crystal  case  theory  remark  initial-state S 2p core-level binding-energy shift relative to the perfect crystal, averaged over 3 atoms 3.0 Å from the defect center [eV]  initial-state Zn 2p core-level binding-energy shift relative to the perfect crystal, averaged over 3 atoms 3.6 Å from the defect center [eV]  initial-state S 2p core-level binding-energy shift relative to the perfect crystal, averaged over 4 atoms 4.1 Å from the defect center [eV]  initial-state shift in Zn 2p core-electron binding energy (ΔCEBE) from its perfect-crystal value, for a single atom 4.6 Å from the defect center [eV]  initial-state Zn 2p core-level binding-energy shift relative to the perfect crystal, averaged over 2 atoms 4.7 Å from the defect center [eV]  initial-state S 2p core-level binding-energy shift relative to the perfect crystal, averaged over 3 atoms 5.0 Å from the defect center [eV]
sphalerite (zinc sulfide)  Ag_Zn-V_S complex, charge +1  r²SCAN  such values missed their lab check, which had only other elements  -0.04  1.05  0.55  0.10  0.10  0.62